Formula  Space group  System  Theory  Result
PdIn  Pm-3m  -  r2SCAN+SOC  DOS within ~0.4 eV of EF 0.342 states/eV per atom
WMo3CrC5  Amm2  Co substituting for Cr, 1 in 5  optPBE-vdW  DOS within ~0.4 eV of EF 0.284 states/eV per atom
Zn2AgPd9  P4/mmm, No. 123  V_{Pd}^{0} (site 2 of 4), 48-atom supercell  PBEsol  DOS within ~0.4 eV of EF 0.854 states/eV per atom
NbTi2Si2  P4/mbm, No. 127  -  r2SCAN  DOS within ~0.4 eV of EF 0.477 states/eV per atom
Zr2RuPd  P4/mmm  Ag substituting for Ru, 1 in 8  r2SCAN  DOS within ~0.4 eV of EF 0.813 states/eV per atom
Al2Cu2Ca  I4/mmm, No. 139  -  r2SCAN  DOS within ~0.4 eV of EF 0.464 states/eV per atom
Pt2MoSi3  Pmc21, No. 26  Ir_{Pt} (10-fold site), 1 out of 8  PBEsol  DOS within ~0.4 eV of EF 0.195 states/eV per atom
Cu4Ag2Ni  Cm, No. 8  -  HSE06  DOS within ~0.4 eV of EF 0.283 states/eV per atom
SnPd7Sb2  I4/mmm, No. 139  Pd_{i}^{0}, 30-atom supercell  SOGGA  DOS within ~0.4 eV of EF 0.386 states/eV per atom
InMnNi2  Fm-3m, No. 225  In_{Mn}^{0}, 32-atom supercell  PBEsol  DOS within ~0.4 eV of EF 0.660 states/eV per atom; spin polarization around the Fermi energy -26.49 %; cell spin magnetic moment 28.64 Bohr magnetons; largest atomic spin magnetic moment 3.476 Bohr magnetons
Rh3Y2Ge  R-3m, No. 166  -  WC  DOS within ~0.4 eV of EF 0.534 states/eV per atom
Zr4O  Pm-3m, No. 221  S_{O}, 1 out of 7  PBEsol  DOS within ~0.4 eV of EF 0.824 states/eV per atom